Computed values

Calculations on an ordered monolayer of the aminosilane C15H35NSi (O-H* + R-SiMe2(NMe2) → O-SiMe2R* + HNMe2, R = undecyl) on β-Si3N4(0001) with 6.0 OH and 6.0 NH per nm² (2 molecules per nm², 1 per cell) with BEEF-vdW on rev-vdW-DF2 geometries (remark: this kind of calculation missed its lab check; such changes were mostly too negative) yield a change in work function on coating (the step in the vacuum level, with no band bending) of -1.01 eV.
Calculations on an ordered monolayer of the phosphonic acid C10H6F17O3P (R-PO(OH)2 → RPO3H* + H*, R = 1H,1H,2H,2H-perfluorodecyl, H* on a surface anion) on pristine anatase TiO<sub>2</sub>(101) (3.45 molecules per nm², 2 per cell) with rev-vdW-DF2 (remark: this kind of calculation missed its lab check; such changes were mostly too negative) yield a change in work function on coating (the step in the vacuum level, with no band bending) of 0.38 eV.
With BEEF-vdW on rev-vdW-DF2 geometries, we obtain for an ordered monolayer of the thiol C6H5F9S (R-SH → RS* + ½ H2, R = 1H,1H,2H,2H-perfluorohexyl) on adsorbate-free Mo(110) surface (2.86 molecules per nm², 1 per cell) (remark: this kind of calculation missed its lab check; such changes were mostly too negative) a change in work function on coating of -0.04 eV.
With BEEF-vdW on rev-vdW-DF2 geometries, we obtain for an ordered monolayer of the amine C6H7N (R-NH2 → RNH2*, R = phenyl) on pristine α-Al<sub>2</sub>O<sub>3</sub>(0001) (3.41 molecules per nm², 2 per cell) (remark: this kind of calculation missed its lab check; such changes were mostly too negative) a change in work function on coating (the step in the vacuum level, with no band bending) of -1.85 eV.